Q: What does MACE-MPA-0 (machine-learned potential) give for the (100) surface of FeCoAs2 (Pmn21) (10.2 Å film)?
A: The γ$_{surf}$ is 1.3 J m-2.

Task: estimate the PBE result for a (11-20)-oriented surface of CoAgAl$_{4}$ (R-3m, #166) (8.3 Å thick).
Answer: avg. NN distance r$_{NN}$ 2.415 Å, slab thickness d between the centres of the outermost atoms 6.628 Å and shortest interatomic distance d$_{min}$ 2.337 Å

Task: estimate the PBEsol result for the (100) surface of TaPO5 (P4/nmm) (12.9 Å film).
Answer: γ$_{surf}$ 1.3 J m-2

Q: What does PBE give for a neutral Si-on-Ge antisite (site 1 of 5) in SiGe5N8 (Pm) (28-atom cell, from the pure elements) (remark: doubtful: it includes the strain energy of another functional's geometry)?
A: The E$_{f}$ is -2.9 eV.

Task: estimate the r2SCAN result for a (100)-oriented surface of TiCd (P4/nmm, #129) (4.3 Å thick).
Answer: work function φ 3.8 eV

Task: estimate the PET-MAD-S 1.6 (machine-learned potential) result for aluminum at the arsenic position (Al$_\text{As}$) in NbSiAs (P4/nmm, #129) (1-in-8 replacement).
Answer: substitutional energy 0.8 eV

Q: What does SevenNet-l3i5 (machine-learned potential) give for a (11-20)-oriented surface of NiZnGaBi (P3m1, #156) (4.1 Å thick)?
A: The γ$_{surf}$ is 0.4 J m-2.

Task: estimate the PBE result for a neutral vacant nickel site (Va$_\text{Ni}$) in MgNiO$_{2}$ (R-3m, #166) (28 atoms per supercell).
Answer: net spin magnetic moment per cell 9.999 μB and highest spin moment of any atom 1.309 μB